DFT results

When PtAgPb (Imma) (+2.25% shear strain between [010] and [100]) is calculated with DFT (PBE), the density of states N(E) averaged over approximately EF ± 0.2 eV is 0.656 states/eV per atom, the strain energy per atom is 0.457 meV atom⁻¹ and the shear stress σs is 0.313 GPa.
When MnCu (R-3m) is calculated with DFT (PBE) (remark: doubtful), the density of states N(E) averaged over approximately EF ± 0.2 eV is 1.177 states/eV per atom and the mean Fermi speed is 3.358 10⁵ m/s.
When TaWN₂ (P-6m2) is calculated with AM05, the density of states N(E) averaged over approximately EF ± 0.2 eV is 0.398 states/eV per atom and the mean Fermi speed is 5.841 10⁵ m/s.
When Ga4As3 (R-3m) is calculated with DFT (PBEsol), the density of states N(E) averaged over approximately EF ± 0.2 eV is 0.415 states/eV per atom.
When FePdCo2 (I4/mmm) (+2.4% biaxial strain in the (001) plane) is calculated with r2SCAN+rVV10, the density of states N(E) averaged over approximately EF ± 0.2 eV is 0.730 states/eV per atom, the mean Fermi speed is 3.949 10⁵ m/s, the electron spin polarization in an energy window around EF is -66.44 % and the largest single-site spin moment (m_max) is 3.047 μB.
When MoP (molybdenum monophosphide) (P6₃/mmc) (+1.5% equibiaxial strain in (10-10)) is calculated with DFT-LDA, the density of states N(E) averaged over approximately EF ± 0.2 eV is 0.439 states/eV per atom.
When TaW (Cmmm) is calculated with SCAN, the density of states N(E) averaged over approximately EF ± 0.2 eV is 0.728 states/eV per atom and the mean Fermi speed is 6.521 10⁵ m/s.
We ran DFT (PBEsol) on NbTi3Si2Ge2 (Pmmm) (-1% uniaxial strain along [001]) and found that its density of states N(E) averaged over approximately EF ± 0.2 eV is 0.606 states/eV per atom, its strain energy per atom is 0.600 meV atom⁻¹ and its uniaxial tensile stress (negative in compression) is -1.329 GPa.
We ran r2SCAN+rVV10 on Pd₂Ni₂SiGe₃ (Pm) (-3% equibiaxial strain in (001)) and found that its density of states N(E) averaged over approximately EF ± 0.2 eV is 0.344 states/eV per atom.
When MoSi2-type AlAu2 (I4/mmm) is calculated with DFT (PBE), the density of states N(E) averaged over approximately EF ± 0.2 eV is 0.241 states/eV per atom and the mean Fermi speed is 11.43 10⁵ m/s.
When LiPbN (P4₂/mmc) (at 4.5 GPa) is calculated with DFT (PBE), the density of states N(E) averaged over approximately EF ± 0.2 eV is 0.242 states/eV per atom.
When NbMoTe₄ (P-6m2) is calculated with r2SCAN meta-GGA, the density of states N(E) averaged over approximately EF ± 0.2 eV is 0.516 states/eV per atom.